TaSn2S3Se3 in Cm
functional: rev-vdW-DF2
formation energy: -0.58 eV per atom

ordered PbS0.2Se0.4Te0.4 in Imm2
functional: SG4
remark: doubtful: it includes the strain energy of another functional's geometry
formation energy: -0.41 eV per atom

MnFe4Ni in Amm2
functional: r2SCAN
remark: doubtful
formation energy: -0.01 eV per atom

PbSnSSe in R3m
functional: PBEsol
formation energy: -0.50 eV per atom

VCo4Al5 in P4/mmm
functional: HSE06
remark: doubtful: it includes the strain energy of another functional's geometry
formation energy: -0.42 eV per atom

ordered In0.2Ga0.8P0.4Sb0.6 in R3m
functional: SG4
remark: doubtful: it includes the strain energy of another functional's geometry
formation energy: -0.11 eV per atom

ordered Ga0.6Al0.4P in C2
functional: PET-OMat-S (machine-learned potential)
formation energy: -0.50 eV per atom

ordered Sr0.5Ca1.5Si0.75Ge0.25 in Pm
functional: HSE06
formation energy: -0.51 eV per atom

Ca2Au2Al in C2/c
functional: HSE06
remark: doubtful: it includes the strain energy of another functional's geometry
formation energy: -0.67 eV per atom

LaRuIrP2 in P4/nmm
functional: PET-OMAD-S (machine-learned potential)
formation energy: -1.06 eV per atom

Cs5HBr4 in I4/mmm
functional: r2SCAN
formation energy: -1.73 eV per atom

ordered In0.5Ga0.5O in R-3m
functional: PBEsol+D3(BJ)
remark: doubtful: it includes the strain energy of another functional's geometry
formation energy: -1.59 eV per atom

TaNbIn in I4mm
functional: r2SCAN
formation energy: 0.01 eV per atom

Li3AcAsP in C2/m
functional: PET-OMat-S (machine-learned potential)
formation energy: -0.98 eV per atom

RuS in P4/nmm, sheet, 1 layer
functional: optB88-vdW
remark: doubtful: it includes the strain energy of another functional's geometry
formation energy: -0.26 eV per atom

Y6SiTe3S2 in C2/m
functional: PET-OMat-S (machine-learned potential)
formation energy: -1.54 eV per atom

CaIn2 in P63/mmc
functional: PBEsol
formation energy: -0.49 eV per atom

Y2ScH3I6 in Cm
functional: rVV10
formation energy: -1.40 eV per atom

ordered In0.625Ga0.375Te0.5Se0.5 in Cm, 2D sheet, layer number N = 1
functional: r2SCAN+D3(BJ)
formation energy: -0.38 eV per atom

Au3Ag2Zn2 in C2/m
functional: r2SCAN+D3(BJ)-ATM+SOC
remark: doubtful: it includes the strain energy of another functional's geometry
formation energy: -0.12 eV per atom

PdAu3In2 in C2/m
functional: r2SCAN
remark: doubtful: it includes the strain energy of another functional's geometry
formation energy: -0.21 eV per atom

ordered BaScCuTe0.5Se2.5 in Amm2
functional: r2SCAN
formation energy: -1.66 eV per atom

Hf3B2 in P4/mbm
functional: HSE06
formation energy: -0.44 eV per atom

MnCoPtNi6 in Cm
functional: PBEsol
formation energy: -0.04 eV per atom

NbW4 in C2/m
functional: PET-OMAD-S (machine-learned potential)
formation energy: -0.03 eV per atom

Sc5AgSe4S4 in Imm2
functional: PBEsol
formation energy: -1.61 eV per atom

La6SbBi5 in C2/m
functional: HSE06
remark: doubtful: it includes the strain energy of another functional's geometry
formation energy: -1.35 eV per atom

TaTiP2 in Pc
functional: PET-OMat-S (machine-learned potential)
formation energy: -0.99 eV per atom

Fe13Si2 in C2/m
functional: r2SCAN
remark: doubtful
formation energy: -0.13 eV per atom

NaGeSb in P63mc
functional: PET-OMat-S (machine-learned potential)
formation energy: -0.19 eV per atom

ordered InP0.6As0.4 in C2
functional: PBEsol
formation energy: -0.20 eV per atom

Ag2AlBO4 in I-4
functional: r2SCAN+rVV10
formation energy: -1.90 eV per atom